Computed values

chalcopyrite MgSiN2 [I-42d], +3% biaxial strain in the (001) plane by PBEsol => strain energy per atom 8.634 meV per atom, mean in-plane stress σ_∥ (positive = tensile) 4.324 GPa
In4NAs3 [P3m1] by PBEsol => lowest ω_opt(Γ) (< 0 if imaginary) 31.49 cm-1
YTeF [P63mc] by r2SCAN => calculated direct gap E_g,dir 1.832 eV
MgSn4Se5 [R-3m], +1% biaxial strain in the (0001) plane, other dimensions held by PBEsol (remark: without LO-TO splitting) => highest Γ-point phonon frequency 221 cm-1